Calculated properties

HSE06 on r2SCAN+rVV10 geometries run on layered hexagonal (held flat) AlN with Ca on 12.5% of the cation sites and Ti on 12.5% of the cation sites, stress-free, one quasi-random Al36Ca6Ti6N48 cell (remark: not checked against measurements) finished: highest occupied level relative to that of the wurtzite phase, aligned at the anions = 0.45 eV, conduction band minimum relative to that of the wurtzite phase, anion-aligned = 0.13 eV
HSE06 on r2SCAN+rVV10 geometries run on ZnO with 66.7% cation-site Mg doping in the layered-hexagonal (h-BN-type) phase, layers held planar, fully relaxed Mg₃₂Zn₁₆O₄₈ supercell, one special quasi-random structure (remark: not checked against measurements) finished: highest occupied level relative to that of the wurtzite phase, aligned at the anions = 0.61 eV, conduction band minimum relative to that of the wurtzite phase, anion-aligned = 0.22 eV